Simulation summary

Ca2In (Pnma) | r2SCAN | incompressibility: 30 GPa
La3Pd3Au (C2/m) | r2SCAN | mean Bader basin volume V_Bader of La: 22.9 Å3 | mean Bader basin volume V_Bader of Pd: 26.1 Å3 | mean Bader basin volume V_Bader of Au: 25.3 Å3
hexagonal Ni₃Mg₂O₈ (P6₃mc) | HSE06 | theoretical smallest direct band-gap energy E_g,dir: 2.26 eV | theoretical E_g^SOC: 2.06 eV
trigonal Al₂Ti₄ON (P3̄m1) | r2SCAN | imaginary part of the dielectric constant due to interband transitions at 0.5 eV: 46 | imaginary part of the dielectric constant due to interband transitions at 0.75 eV: 29 | imaginary part of the dielectric constant due to interband transitions at 1 eV: 26 | imaginary part of the dielectric constant due to interband transitions at 1.25 eV: 23 | imaginary part of the dielectric constant due to interband transitions at 1.5 eV: 27 | imaginary part of the dielectric constant due to interband transitions at 2 eV: 19
orthorhombic Zr₅Mg₃ (Pmm2) | r2SCAN | 450 nm reflectance: 58 % | 550 nm reflectance: 60 % | 633 nm reflectance: 62 % | 650 nm reflectance: 62 %
YMgAuZn (F-43m) | r2SCAN | C11: 108 GPa | C12: 65.9 GPa | C44: 35.1 GPa
tetragonal Pd₆RhMg (P4/mmm) | r2SCAN | Drude plasma frequency: 4.55 eV | √⟨v_F²⟩: 3.68 ×10⁵ m/s | product of electrical resistivity ρ and carrier mean free path λ: 11.2 ×10⁻¹⁶ Ω m² | min. plasma freq.: 3.74 eV | highest plasma frequency ω_p in any direction: 4.91 eV | ρ × λ (best axis): 9.56 ×10⁻¹⁶ Ω m²
hexagonal SnNb₄B₂P (P6̄m2) | r2SCAN | density of states at the Fermi level: 0.37 per eV per atom
tetragonal Nb₅Si₂Sb (I4/mcm) | r2SCAN | minimum Si–Si interatomic distance: 2.48 angstrom | closest Nb–Si contact distance: 2.62 angstrom | closest Nb–Sb contact distance: 2.84 angstrom
orthorhombic RuCoBi₂O₈ (Cmmm) | r2SCAN+U | magnetization M: 0.0 μ_B/atom
hexagonal Al₅Ni₂ (P6₃/mmc) | r2SCAN | (ρλ)_max (worst transport axis): 17.2 ×10⁻¹⁶ Ω m²
hexagonal BiZrHfSb (P6̄m2) | r2SCAN+rVV10 | imaginary part of the dielectric constant due to interband transitions at 0.5 eV: 48 | imaginary part of the dielectric constant due to interband transitions at 0.75 eV: 39 | imaginary part of the dielectric constant due to interband transitions at 1 eV: 33 | imaginary part of the dielectric constant due to interband transitions at 1.25 eV: 25 | imaginary part of the dielectric constant due to interband transitions at 1.5 eV: 25 | imaginary part of the dielectric constant due to interband transitions at 2 eV: 15